{"compound": "PtAg6F12 (10-11)", "space_group": "R-3, no. 148", "system": "top layer F, then AgF", "method": "DFT (r2SCAN)", "out-of-plane displacement of outer fluorine atoms (positive away from the slab centre) [angstrom]": -0.11}
{"compound": "ZnLaAsO (10-14)", "space_group": "R-3m, no. 166", "system": "top layer ZnO, then LaAs", "method": "DFT (r2SCAN)", "out-of-plane displacement of outer oxygen atoms (positive away from the slab centre) [angstrom]": -0.31, "out-of-plane displacement of outer zinc atoms (positive away from the slab centre) [angstrom]": -0.52}
{"compound": "YIrSi2", "space_group": "Immm", "system": "(100) surface, ending in YIrSi2 over YIrSi2", "method": "DFT (r2SCAN)", "out-of-plane displacement of outer silicon atoms (positive away from the slab centre) [angstrom]": 0.10, "out-of-plane displacement of outer iridium atoms (positive away from the slab centre) [angstrom]": -0.12}
{"compound": "Ca3Cr3P4O16 (100)", "space_group": "P-1, no. 2", "system": "top layer Ca, then O", "method": "r2SCAN+U", "out-of-plane displacement of outer calcium atoms (positive away from the slab centre) [angstrom]": -0.28}
{"compound": "Ga2NiDy (021)", "space_group": "Cmcm, no. 63", "system": "top layer Dy, then Ga", "method": "DFT (r2SCAN)", "out-of-plane displacement of outer dysprosium atoms (positive away from the slab centre) [angstrom]": -0.11}
{"compound": "AlZnPt2 (102)", "space_group": "P4/mmm, no. 123", "system": "top layer AlZnPt2, then AlZnPt2", "method": "DFT (r2SCAN)", "out-of-plane displacement of outer zinc atoms (positive away from the slab centre) [angstrom]": 0.12, "out-of-plane displacement of outer aluminum atoms (positive away from the slab centre) [angstrom]": 0.03}
{"compound": "mu-Fe6Ta7 (01-12)", "system": "top layer a half layer of Ta, then Ta and Fe", "method": "DFT (r2SCAN)", "out-of-plane displacement of outer tantalum atoms (positive away from the slab centre) [angstrom]": -0.02}
{"compound": "MgCa2O3 (10-11)", "space_group": "P-3m1, no. 164", "system": "top layer a half layer of O, then Ca, O and Mg", "method": "DFT (r2SCAN)", "out-of-plane displacement of outer oxygen atoms (positive away from the slab centre) [angstrom]": 0.12}
{"compound": "MoSi2 (001)", "space_group": "Pnma, no. 62", "system": "top layer Mo, then Si", "method": "DFT (r2SCAN)", "out-of-plane displacement of outer molybdenum atoms (positive away from the slab centre) [angstrom]": -0.11}
{"compound": "Ta2CoO6 (110)", "space_group": "P42/mnm, no. 136", "system": "top layer 2 O, then O", "method": "r2SCAN+U", "out-of-plane displacement of outer oxygen atoms (positive away from the slab centre) [angstrom]": -0.04}
{"compound": "V2Hf (110)", "space_group": "I4122, no. 98", "system": "top layer a half layer of Hf, then 2 V", "method": "DFT (r2SCAN)", "out-of-plane displacement of outer hafnium atoms (positive away from the slab centre) [angstrom]": -0.29}
{"compound": "tetragonal WSi2 (110)", "system": "top layer WSi2, then WSi2", "method": "DFT (r2SCAN)", "out-of-plane displacement of outer tungsten atoms (positive away from the slab centre) [angstrom]": -0.12, "out-of-plane displacement of outer silicon atoms (positive away from the slab centre) [angstrom]": 0.03}
{"compound": "Co2ScCP (100)", "space_group": "Cmcm, no. 63", "system": "top layer Co2ScCP, then Co2ScCP", "method": "DFT (r2SCAN)", "out-of-plane displacement of outer carbon atoms (positive away from the slab centre) [angstrom]": 0.15, "out-of-plane displacement of outer cobalt atoms (positive away from the slab centre) [angstrom]": -0.11, "out-of-plane displacement of outer phosphorus atoms (positive away from the slab centre) [angstrom]": 0.05, "out-of-plane displacement of outer scandium atoms (positive away from the slab centre) [angstrom]": -0.29}
{"compound": "Sr2IrO5", "space_group": "Pnma", "system": "(100) surface, ending in half a plane of O over Sr, O and SrIrO2", "method": "DFT (r2SCAN)", "out-of-plane displacement of outer oxygen atoms (positive away from the slab centre) [angstrom]": -0.33}
{"compound": "RuRhS4 (001)", "space_group": "P21/c, no. 14", "system": "top layer 2 S, then RhRu", "method": "DFT (r2SCAN)", "out-of-plane displacement of outer sulfur atoms (positive away from the slab centre) [angstrom]": -0.03}
{"compound": "Y-211 (CuY2BaO5)", "system": "(001) surface plane, top layer Cu, then 2 O", "method": "DFT (r2SCAN)", "out-of-plane displacement of outer copper atoms (positive away from the slab centre) [angstrom]": 0.42}
{"compound": "pentlandite-type RhCo8S8 (110)", "system": "top layer a half layer of Co4S4, then Co4RhS4", "method": "DFT (r2SCAN)", "out-of-plane displacement of outer cobalt atoms (positive away from the slab centre) [angstrom]": -0.04, "out-of-plane displacement of outer sulfur atoms (positive away from the slab centre) [angstrom]": 0.04}
{"compound": "FeCa2O3Cl (102)", "space_group": "P4/nmm, no. 129", "system": "top layer O, then Fe, Ca, O and O", "method": "r2SCAN+U", "out-of-plane displacement of outer oxygen atoms (positive away from the slab centre) [angstrom]": 0.01}
{"compound": "ordered In0.5Ga0.5O (01-12)", "space_group": "R-3m, no. 166", "system": "top layer O, then InGa", "method": "DFT (r2SCAN)", "out-of-plane displacement of outer oxygen atoms (positive away from the slab centre) [angstrom]": 0.00}
{"compound": "PtCo2 (11-2)", "space_group": "C2/m, no. 12", "system": "top layer PtCo2, then PtCo2", "method": "DFT (r2SCAN)", "out-of-plane displacement of outer platinum atoms (positive away from the slab centre) [angstrom]": 0.04, "out-of-plane displacement of outer cobalt atoms (positive away from the slab centre) [angstrom]": -0.11}
{"compound": "CaPd2Ge2", "space_group": "I4/mmm", "system": "(001) surface, ending in half a plane of Ca over Ge", "method": "DFT (r2SCAN)", "out-of-plane displacement of outer calcium atoms (positive away from the slab centre) [angstrom]": -0.43}
{"compound": "BeLiAs (100)", "space_group": "P4/nmm, no. 129", "system": "top layer BeLiAs, then BeLiAs", "method": "DFT (r2SCAN)", "out-of-plane displacement of outer lithium atoms (positive away from the slab centre) [angstrom]": -0.14, "out-of-plane displacement of outer beryllium atoms (positive away from the slab centre) [angstrom]": -0.28, "out-of-plane displacement of outer arsenic atoms (positive away from the slab centre) [angstrom]": 0.06}
{"compound": "MnNdGeH (001)", "space_group": "P4/nmm, no. 129", "system": "top layer a half layer of H, then Nd", "method": "DFT (r2SCAN)", "out-of-plane displacement of outer hydrogen atoms (positive away from the slab centre) [angstrom]": -0.14}
{"compound": "IrCr2B2 (100)", "space_group": "Pnnm, no. 58", "system": "top layer Cr, then IrB2", "method": "DFT (r2SCAN)", "out-of-plane displacement of outer chromium atoms (positive away from the slab centre) [angstrom]": -0.06}
{"compound": "Be13Np (100)", "space_group": "Fm-3c, no. 226", "system": "top layer a half layer of Np, then 2 Be", "method": "DFT (r2SCAN)", "out-of-plane displacement of outer neptunium atoms (positive away from the slab centre) [angstrom]": 0.01}
{"compound": "W2AgLaO8 (110)", "space_group": "C2/m, no. 12", "system": "top layer O, then O and LaAgO2", "method": "DFT (r2SCAN)", "out-of-plane displacement of outer oxygen atoms (positive away from the slab centre) [angstrom]": -0.09}
{"compound": "K3SmAs2S8", "space_group": "C2/c", "system": "(11-1) surface, ending in K over half a plane of K and 3 S", "method": "r2SCAN+rVV10", "out-of-plane displacement of outer potassium atoms (positive away from the slab centre) [angstrom]": -0.29}
{"compound": "Ho3PON4 (101)", "space_group": "I4/mcm, no. 140", "system": "top layer a half layer of ON2, then Ho, N, HoP, N, Ho, ON2 and Ho", "method": "DFT (r2SCAN)", "out-of-plane displacement of outer nitrogen atoms (positive away from the slab centre) [angstrom]": -0.35, "out-of-plane displacement of outer oxygen atoms (positive away from the slab centre) [angstrom]": -0.27}
{"compound": "IrBaO3 (010)", "space_group": "C2/c, no. 15", "system": "top layer a half layer of Ba2Ir2, then O", "method": "DFT (r2SCAN)", "out-of-plane displacement of outer iridium atoms (positive away from the slab centre) [angstrom]": -0.72, "out-of-plane displacement of outer barium atoms (positive away from the slab centre) [angstrom]": -0.14}
{"compound": "Sc5AsTe5", "space_group": "C2/m", "system": "(001) surface, ending in half a plane of Te over Te and Sc", "method": "r2SCAN+rVV10", "out-of-plane displacement of outer tellurium atoms (positive away from the slab centre) [angstrom]": 0.06}
{"compound": "Ga2CoZr6 (10-10)", "space_group": "P-62m, no. 189", "system": "top layer Zr, then Ga", "method": "DFT (r2SCAN)", "out-of-plane displacement of outer zirconium atoms (positive away from the slab centre) [angstrom]": -0.12}
{"compound": "CoK6S4 (11-20)", "space_group": "P63mc, no. 186", "system": "top layer K, then KS", "method": "r2SCAN+rVV10", "out-of-plane displacement of outer potassium atoms (positive away from the slab centre) [angstrom]": -0.05}